First-principles data

Compound; Case; Theory; Remark; Result
S replacing Si at the coincidence-site interface joining the (001) face of B20 CoSi to the (110) face of body-centred cubic Ta; replacing silicon 0.5 Å away from the interface, one solute atom every 1.15 nm², tantalum strained 2.7% and -3.2% to fit a 6:15 ratio of surface cells at 1° rotation; r²SCAN; "not checked against measurements; an idealized interface, with no sites tried inside the Ta; r2SCAN probably overstates its magnetism; the host has moments that may be an artifact; the interface was relaxed in a higher electronic state"; solute segregation energy, referenced to a substitutional site in bulk CoSi (negative values favour segregation) -1.67 eV
manganese on Si sites in the B20 CoSi(001) / Ti-terminated TiN(111) coincidence interface; Γ = 1/1.15 atoms/nm², 6:15 interface supercell, twisted by 0°, TiN lattice strained 1.5% and -2.4%; PBEsol; "not checked against measurements; an idealized interface, with no sites tried inside the TiN; the interface was relaxed in a higher electronic state"; energy of the solute at its most stable segregation site minus that on a substitutional site in bulk CoSi -0.55 eV
substitutional Cl on the Si sublattice at the B20 CoSi(001)/Ru(0001) coincidence interface; replacing silicon 1.5 Å away from the interface, one solute atom every 0.96 nm², ruthenium strained 2.5% and -1.4% to fit a 5:15 ratio of surface cells at 11.6° rotation; r²SCAN; "not checked against measurements; an idealized interface, with no sites tried inside the Ru; r2SCAN probably overstates its magnetism; may not be fully relaxed; the host has moments that may be an artifact; the interface was relaxed in a higher electronic state"; solute segregation energy, referenced to a substitutional site in bulk CoSi (negative values favour segregation) -1.71 eV